Calculated properties

substitutional Rh impurity at a lattice site 4.4 Å beneath the (110) surface of W
functional: rev-vdW-DF2
height of Rh above the clean surface's top atoms: -4.43 Å
displacement of Rh from the lattice site: 0.01 Å
distance from Rh to the nearest W: 2.76 Å
Bader charge of Rh: -0.77 e
largest displacement of a host atom: 0.05 Å

one rhodium atom incorporated on the titanium sublattice of Al₃Ti at 1.3 Å below the aluminum-terminated (110) face
functional: rev-vdW-DF2
height of Rh above the clean surface's top atoms: -1.49 Å
displacement of Rh from the lattice site: 0.24 Å
distance from Rh to the nearest Al: 2.50 Å
Bader charge of Rh: -2.12 e
largest displacement of a host atom: 0.08 Å